Q: What does optB88-vdW//r2SCAN+rVV10 give for tricarbonyl(2,3-dimethylbutadiene)ruthenium adsorbed on a full inhibitor layer of trimethoxy(propyl)silane (bound by Si(nPr)(OMe)3 + H* → SiC5H13O2* + CH4O; 2.8 per nm²), less one molecule per cell, on amorphous SiO2 with 4.1 OH per nm² (1.45 nm² cell) (remark: not checked against measurements; one patch of a glass that a learned potential made; the slab has a lower form)?
A: The molecular adsorption energy (negative if bound) is -1.18 eV.

Q: What does rev-vdW-DF2//r2SCAN+rVV10 give for pinacolborane adsorbed on bare Ru(0001) surface (1.01 nm² cell) (remark: this method missed its lab check on desorption)?
A: The molecular adsorption energy (negative if bound) is -0.46 eV.